DFT (PBEsol) gives ScAgSSe (Cm) (-1% biaxial strain in the (010) plane) an energy relative to the unstrained cell of 1.586 meV/atom and a mean in-plane stress, positive in tension of -1.268 GPa.
DFT (PBEsol) predicts that Ba2SrIn4O9 (R32) has a bulk modulus of 116 GPa.
DFT (PBEsol) gives LaInGe (C2/m) a bulk modulus of 64 GPa.
OFR2 predicts that Y2PdN2 (I4/mmm) has a density of states within about 0.2 eV of the Fermi level of 0.051 states/eV per atom.
DD-r2SCANH predicts that InAl2P3 (I-4m2) (on the lattice of InAl2As3) has a theoretical band gap of 2.38 eV.
DFT (PBEsol) gives LaTiAlGe2 (I-4m2) a shear modulus (Hill average) of 51.58 GPa, a Young's modulus (Hill average) of 130.6 GPa, an elastic constant C11 of 149.6 GPa, an elastic constant C12 of 78.56 GPa, an elastic constant C13 of 57.94 GPa and an elastic constant C33 of 149.8 GPa.
DFT (r2SCAN) gives CaMg2Se3 (Immm) a lattice constant a of 3.962 Å, a lattice constant b of 5.699 Å, a lattice constant c of 11.92 Å, a density of 4.018 g/cm³ and a mean distance to the nearest neighbour of 2.746 Å.
optB88-vdW gives MoW3 (Immm) (+2% biaxial strain in the (010) plane) (remark: without LO-TO splitting) a highest zone-center phonon frequency of 231 cm⁻¹.
WC gives GaAl3N2P2 (P3m1) (+4.5% biaxial strain in the (0001) plane) an energy relative to the unstrained cell of 35.83 meV/atom and a mean in-plane stress, positive in tension of 7.635 GPa.
N12 predicts that Mg2NbPd3 (P4/mmm) (+1% biaxial strain in the (100) plane) has a volume of 15.8 Å³ per atom.
HSE12s gives full-Heusler MnCo2Sn a density of states within about 0.2 eV of the Fermi level of 0.260 states/eV per atom, a spin polarisation near the Fermi level of -37.39 % and a largest spin moment on one atom of 4.387 μB. In the lab, it shows an ordered moment of 4 μB (L2_1, for Mn).
DFT (r2SCAN) predicts that Ru2Al3 (I4/mmm) (-4.5% biaxial strain in the (110) plane, other dimensions held) (remark: without LO-TO splitting) has a highest zone-center phonon frequency of 481 cm⁻¹.
DFT (PBEsol) predicts that CaTiPd2 (P4/mmm) has a bulk modulus of 96 GPa.
DFT (r2SCAN) predicts that Zn5SSe2Te2 (R3m) has a theoretical band gap of 0.00 eV.
DFT (r2SCAN) gives Hg2Ge2Bi3As (C2) a volume of 31.7 Å³ per atom.
hybrid DFT (HSE06) gives chalcopyrite AgGaS2 (I-42d) (-3% biaxial strain in the (001) plane) a theoretical smallest direct gap of 2.252 eV. Experiment gives unstrained AgGaS2 (chalcopyrite, I-42d) a band gap of 2.64 eV (298 K, direct).
hybrid DFT (HSE06) gives Na4H2O2BrCl (Pm) (-3% uniaxial strain along [010], other dimensions held) a mean distance to the nearest neighbour of 1.859 Å, a shortest distance from O to its first shell of neighbours of 0.961 Å and a longest distance from O to its first shell of neighbours of 0.962 Å.
WC predicts that NbCoPd (Imm2) has a volume of 14.2 Å³ per atom.
r2SCAN+rVV10 gives LiAg2Si (Fm-3m) a volume of 14.9 Å³ per atom.
DFT (r2SCAN) predicts that RbKAg2Se2 (P4mm) (remark: doubtful) has a mean electronic relative permittivity of 5.474 and a long-wavelength refractive index (mean over directions) of 2.340.
vdW-DF2 predicts that Sr2HgI4 (R-3m) has a shear modulus (Hill average) of 4.74 GPa, a Young's modulus (Hill average) of 12.11 GPa, an elastic constant C11 of 20.42 GPa, an elastic constant C12 of 5.81 GPa and an elastic constant C13 of 5.63 GPa.
DFT-LDA predicts that Li2ZrSe3 (C2/m) has a hole mass (harmonic mean over directions) of 0.389 m_e.
optB86b-vdW gives Ti2HfC (P6_3/mmc) a density of states within about 0.2 eV of the Fermi level of 0.662 states/eV per atom.
hybrid DFT (HSE06) gives MgLaCo2P2 (P-3m1) a formation energy of -0.64 eV per atom.
DFT (PBEsol) gives CoPt2 (Immm) a density of states within about 0.2 eV of the Fermi level of 0.977 states/eV per atom, a mean Fermi velocity of 3.797 10⁵ m/s, a spin polarisation near the Fermi level of -36.89 % and a largest spin moment on one atom of 1.950 μB.
rMS-RPBEl predicts that Al2BP2As (P3m1) (-1.5% biaxial strain in the (10-10) plane) has an energy relative to the unstrained cell of 5.724 meV/atom and a mean in-plane stress, positive in tension of -3.298 GPa.
DFT (r2SCAN) gives LiIn2SbTe2 (I-4m2) a formation energy of -0.59 eV per atom.
hybrid DFT (HSE06) gives wurtz-stannite Cu2CdSiSe4 (+1% uniaxial strain along [100]) a lattice constant a of 8.124 Å, a lattice constant b of 6.834 Å, a lattice constant c of 6.584 Å, a density of 5.301 g/cm³, a mean distance to the nearest neighbour of 2.372 Å and a shortest distance from Si to its first shell of neighbours of 2.290 Å.
DFT (PBEsol) gives Ba2IrO4 (I4/mmm) (-0.5% uniaxial strain along [110]) a lowest optical phonon at the zone centre (negative if imaginary) of 93.86 cm⁻¹.
PET-MAD-S 1.6+D3(BJ) (machine-learned potential) predicts that Ca4N2HI (R-3m) has a formation energy of -1.25 eV per atom.
SCAN+rVV10 predicts that MgVI4 (R-3m) has a largest spin moment on one atom of 2.681 μB.
r2SCAN+SOC gives Lu2NSeF (C2/m) a volume of 17.3 Å³ per atom.